Computed values

1. trigonal silicon carbide (SiC) (space group P3m1, no. 156), ε_biax = +1.5% in the (10-10) plane: GFN1-xTB (tight binding) hole effective mass m_h* harmonically averaged over directions 0.902 m0, strain-induced change in total energy 7.023 meV/atom, mean biaxial stress (tension positive) 6.523 GPa [experiment: unstrained SiC (phase not stated): hole mass = 1 m_e (mean value)]